DFT results

| Compound | Case | Theory | Remark | Result |
|---|---|---|---|---|
| Ru substituting for Si at the coincidence interface of C54 TiSi2(001) with Si-terminated 3C-SiC(111) | one solute atom per 0.59 nm², matched at 3:7 surface cells, rotated by 10.7°, SiC strained by 1.6% and 1%, with a the shortest axis and c the longest | r2SCAN meta-GGA | not checked against measurements; an idealized interface, with no sites tried inside the SiC; may depend strongly on the coverage; includes a transfer of charge that parted faces wouldn't have | segregation energy at the SiC fracture surface relative to substitutional solute in bulk TiSi<sub>2</sub> (negative if favourable) -0.53 eV |
| W_Ti substitutional defect at the coherent heterointerface of C54 TiSi<sub>2</sub>(001) and α-quartz SiO<sub>2</sub>(0001) (O-terminated) | one solute per 0.59 nm² of interface, 1:1 surface-cell match, rotation angle 0.1°, SiO<sub>2</sub> under -2.9% and -3.4% in-plane strain, a shortest, c longest | r2SCAN meta-GGA | not checked against measurements; an idealized interface, with no sites tried inside the SiO2; the host has moments that may be an artifact; the conductor would break within itself first; the fracture surfaces are metastable; the bare oxygen-rich face may have a lower form | free-surface segregation energy from a substitutional site in bulk TiSi<sub>2</sub> (negative if bound), solute on the TiSi<sub>2</sub> fracture surface 0.00 eV |